Simulation summary

crystal; case; theory; remark; maximum principal in-plane strain vs. the bulk lattice (tensile > 0) [%]
free-standing (001) slab of tetragonal (P42/nmc) Hf0.5Zr0.5O2 with 4 cation layers; Miller indices for a 3.6 × 3.6 × 5.2 Å cell, alternating Hf and Zr planes, relaxed in-plane lattice, areas of the as-cut cell, unpassivated; r2SCAN+rVV10; "not checked against measurements; the film left that phase as it relaxed, and what it became depends on the search"; 8.49